## (230) CdTe surface (space group Pbca)
r²SCAN+rVV10 results
surface formation energy: 0.35 J m-2

## InSe (space group I41/a), (101) surface
r²SCAN+rVV10 results
surface formation energy: 0.19 J m-2

## (010) GeSSe$_2$ surface (space group Cc)
r2SCAN results
remark: perhaps lowered by a distortion
surface formation energy: 0.46 J m-2

## ScMo2Re2C4 (space group P-3m1), (01-12) surface
r2SCAN results
surface formation energy: 2.58 J m-2

## (0001) Co$_3$Th surface (space group R$\bar{3}$m)
r2SCAN results
surface formation energy: 1.25 J m-2

## (210) Be$_2$F$_4$Li$_3$O$_4$P surface (space group P$\bar{4}$)
r2SCAN results
surface formation energy: 0.64 J m-2

## (110) BiNb$_6$Sb surface (space group F4$_1$32)
r2SCAN results
surface formation energy: 1.96 J m-2

## (110) chalcopyrite As$_2$GeZn surface (space group I$\bar{4}$2d)
r²SCAN+rVV10 results
surface formation energy: 0.85 J m-2

## In12P10S3 (space group R3), (10-11) surface
r²SCAN+rVV10 results
surface formation energy: 0.84 J m-2

## cyclododecasulfur (S), (011) face
r²SCAN+rVV10 results
surface formation energy: 0.12 J m-2

## Ba(O2)Cl (space group P-4m2), (101) surface
r2SCAN results
remark: perhaps lowered by a distortion
surface formation energy: 0.17 J m-2

## (110) BaCl$_2$ surface (space group P4$_2$/mnm)
r²SCAN+rVV10 results
surface formation energy: 0.27 J m-2

## Cs8O(N3)3(SeO4)F (space group P1), (011) surface
r²SCAN+rVV10 results
surface formation energy: 0.23 J m-2

## (112) MgNiPd$_2$ surface (space group P4/mmm)
r2SCAN results
surface formation energy: 1.59 J m-2

## (112) Ba$_8$Mn$_8$O$_{21}$ surface (space group C2)
r2SCAN results
remark: may be polar
surface formation energy: 1.09 J m-2

## (001) CsFeMoO$_5$ surface (space group Pnma)
r2SCAN results
surface formation energy: 0.18 J m-2